Computed values

r2SCAN+SOC gives a (100)-oriented surface of Pb₃Sn₂SeTe₄ in I4/mmm (8.9 Å thick) (remark: doubtful: it includes the strain energy of another functional's geometry) a surface energy per unit area of 0.21 J/m2. WC gives the (110) surface of La2Rh2Au in Cmmm (11.4 Å film) (remark: doubtful: it includes the strain energy of another functional's geometry) a surface energy per unit area of 1.21 J/m2. SevenNet-l3i5 (machine-learned potential) gives a substitutional In impurity at the Zn site (In(Zn)) in Cd₃ZnS₃Se in Cm (1 of 4 replaced) a substitution energy of 0.29 eV. HSEsol predicts that Ga₂GeS in I4̄2d has a theoretical bandgap energy of 1.48 eV. DFT-PBEsol gives a substitutional N impurity at the O site (N(O)) (next to 1 Hf, 2 La and 1 Sr) in SrLa₂HfO₆ in R3 (1 of 18 replaced) a M_tot per cell of 1 μ_B and a maximum local spin moment of 0.646 μ_B. r2SCAN+D3(BJ) predicts that TaW3S4Se4 in Pmm2 has an electronic DOS in a window of about ±0.4 eV centered on the Fermi energy of 0.268 states/eV per atom. DFT-PBEsol gives Mg₄Pt₅Al in P4/mmm (remark: without LO-TO splitting) a highest-frequency Γ mode without LO–TO splitting of 351 1/cm. DFT-PBEsol gives the (100) surface of MgNb2Ir2 in P4/mbm (15.3 Å film) a WF of 4.21 eV. DFT-r2SCAN predicts that a (112̄0)-oriented surface of YRhAl₄Ge₂ in R3̄m (10.2 Å thick) has a WF of 4.18 eV. RS-DDH predicts that Cd substituting for Ga in MgGa2SiN4 in I-42m (1 in 10) has a theoretical largest gap near EF of 3.234 eV, a M_tot per cell of 1 μ_B and a maximum local spin moment of 0.146 μ_B. r2SCAN+rVV10 gives NbNiAs in Pnma a ΔEf of -0.61 eV/atom. DFT-PBEsol gives BaNiCu₂ in R3m a theoretical bandgap energy of 0.00 eV.